According to r2SCAN + SOC, trigonal LiKTeCl6 (space group P312) has a spin-orbit-induced spin splitting in the valence band of 12 meV and a spin-orbit-induced spin splitting in the conduction band of 270 meV.
According to r2SCAN + SOC, cubic zirconia (space group Fm-3m) has a spin-orbit-induced spin splitting in the valence band of 0.00 meV, a VB spin-splitting coefficient α of 0.00 eV Å, a spin-orbit-induced spin splitting in the conduction band of 0.00 meV and a CB spin-splitting coefficient α of 0.00 eV Å.
According to r2SCAN + SOC, orthorhombic GaLiOS (space group Pmc21) has a spin-orbit-induced spin splitting in the valence band of 0.00 meV and a spin-orbit-induced spin splitting in the conduction band of 0.00 meV.
According to r2SCAN + SOC, monoclinic cesium gallium selenide CsGaSe3 (space group P21/c) has a spin-orbit-induced spin splitting in the valence band of 0.00 meV, a VB spin-splitting coefficient α of 0.00 eV Å, a spin-orbit-induced spin splitting in the conduction band of 0.00 meV and a CB spin-splitting coefficient α of 0.00 eV Å.